First-principles data

Ti2MoSn [No. 40]
functional: DFT-r2SCAN
remark: doubtful
electron-phonon coupling constant λ: 1.040
electron mean free path at 300 K: 0.853 nm

Hf5AlC2 [No. 187]
functional: DFT-PBEsol
remark: doubtful
electron-phonon coupling constant λ: 0.611

Nb2TiC3 [Immm]
functional: DFT-r2SCAN
electron-phonon coupling constant λ: 0.670
electron mean free path at 300 K: 4.787 nm

WN [Cm]
functional: DFT-r2SCAN
electron-phonon coupling constant λ: 0.145
electron mean free path at 300 K: 17.89 nm

HfRhPdCu [No. 47]
functional: DFT-r2SCAN
electron-phonon coupling constant λ: 0.108
electron mean free path at 300 K: 32.77 nm

Ni2PdSn [No. 63]
functional: DFT-r2SCAN
electron-phonon coupling constant λ: 0.208
electron mean free path at 300 K: 11.88 nm

TiMoNbIr [F-43m], on the lattice of TiTaNbIr
functional: DFT-PBEsol
electron-phonon coupling constant λ: 0.835
electron mean free path at 300 K: 7.125 nm

Hf3SnH [Pm-3m]
functional: DFT-PBEsol
remark: doubtful
electron-phonon coupling constant λ: 2.641
electron mean free path at 300 K: 1.364 nm